Q: What does r²SCAN+D3(BJ) give for Sb2Ga2STe5 [Cm]?
A: The enthalpy of formation is -0.20 eV per atom.

Q: What does LDA give for Fe2Al [I41/amd] (remark: doubtful: it includes the strain energy of another functional's geometry)?
A: The enthalpy of formation is -0.21 eV per atom.

Task: estimate the MS0 result for barium copper phosphide (BaCu4P2) [C2/m, No. 12] (remark: doubtful: it includes the strain energy of another functional's geometry).
Answer: enthalpy of formation -0.40 eV per atom

Task: estimate the HSE result for SnGe4Si [Cm, No. 8].
Answer: enthalpy of formation 0.05 eV per atom

Q: What does revTPSS give for ZrPt4S5Se5 [Cm, No. 8] (remark: doubtful: it includes the strain energy of another functional's geometry)?
A: The enthalpy of formation is -0.54 eV per atom.

As measured, MgMoO4 (C2/m) has a formation enthalpy of -329.9 kcal/mol (298 K).
Q: What does optB88-vdW give for β-MgMoO4 (remark: doubtful: it includes the strain energy of another functional's geometry)?
A: The enthalpy of formation is -2.60 eV per atom.

Task: estimate the PET-OMat-S (machine-learned potential) result for ordered Si0.5Ge0.25Sn0.25 [P2/m, No. 10].
Answer: enthalpy of formation 0.14 eV per atom

Task: estimate the PET-MAD-S 1.6 (machine-learned potential) result for strontium gold antimonide (Sr2Au2Sb) [Immm, No. 71].
Answer: enthalpy of formation -0.90 eV per atom

Task: estimate the HSE result for Cs2GeF2Cl4 [I4/mmm, No. 139].
Answer: enthalpy of formation -1.96 eV per atom

In the lab, Fe5Si3 (P63/mcm) shows a formation enthalpy of -245 kJ/mol (298 K).
Task: estimate the GGA-PBEsol result for Fe5Si3 [Im-3m].
Answer: enthalpy of formation -0.53 eV per atom

Task: estimate the GGA-PBEsol result for KNa2YBr5Cl [P1, No. 1].
Answer: enthalpy of formation -1.92 eV per atom

Q: What does PET-OMAD-S (machine-learned potential) give for In2Ga2AlAs5 [I-4m2]?
A: The enthalpy of formation is -0.28 eV per atom.

Q: What does optB86b-vdW give for the La-Zn-In compound LaZn2In [Pmma, No. 51] (remark: doubtful: it includes the strain energy of another functional's geometry)?
A: The enthalpy of formation is -0.39 eV per atom.

Q: What does LDA give for SiGe [P21] (remark: doubtful: it includes the strain energy of another functional's geometry)?
A: The enthalpy of formation is 0.14 eV per atom.

Q: What does rVV10 give for a 2D slab of InGeTe3 [P-31m, No. 162] (1-layer slab)?
A: The enthalpy of formation is -0.05 eV per atom.

Q: What does PET-OMat-S (machine-learned potential) give for the Co-Pt-Ni compound Co2Pt2Ni3 [R-3m, No. 166]?
A: The enthalpy of formation is 0.02 eV per atom.